Computed values

HISS predicts that Zn on Ga's site with added H near the interface of Al2O3 on cation-terminated In0.5Ga0.5As(001) (3.4 Å into the In0.5Ga0.5As from interface 1, the upper cation-terminated (001) face of In0.5Ga0.5As against Al2O3) (remark: one site in one model; shallow levels aren't counted) has an equilibrium defect charge state across the full band gap of In0.5Ga0.5As of 0.00 e.

DFT-r2SCAN predicts that a P vacancy near the interface of pseudomorphic In0.5Ga0.5As on InP(001) (8.2 Å into the InP from interface 1, at a site bonded to 4 In) (remark: one site in one model; shallow levels aren't counted) has an equilibrium defect charge state across the full band gap of In0.5Ga0.5As of 1 e.